Computed values

## BaSnO3(110) covered by CaB2O4(001)
r2SCAN+rVV10 with HSE06 band edges results
VBO (CaB2O4 relative to BaSnO3): 0.290 eV
CBO (CaB2O4 relative to BaSnO3): 4.93 eV

## CuZn(110) coating on ZnO(10−10)
r2SCAN+rVV10 results
remark: this method failed a lab check: a work of adhesion's change between two substrates
ideal work of separation (W_sep): 1.42 J m⁻²
min(W_sep, 2γ_metal): 1.42 J m⁻²
equilibrium wetting angle θ_eq: 97.0 deg

## Si(110) covered by ZnSe(110), coincidence cell 3
r2SCAN+rVV10 with HSE06 band edges results
VBO (ZnSe relative to Si): -1.07 eV
CBO (ZnSe relative to Si): 0.155 eV
experiment: the interface of Si with ZnSe: valence band offset 1.25 eV (in size), conduction band offset 0.22 eV (ZnSe's edge is the higher, amorphous Si on cleaved ZnSe, photoemission)

## Fddd TiGe2(001) on P3221 SiO2(01-11)
r2SCAN+rVV10 results
remark: this method failed a lab check: work of separation
separation work: 1.18 J m⁻²